Calculated properties

1. (110) CsCl-type IrAl surface, slab thickness = 8.5 Å: PBEsol WF 5.15 eV
2. (10-10) NbMo2 surface [P-3m1, no. 164], slab thickness = 15.5 Å: r²SCAN WF 3.95 eV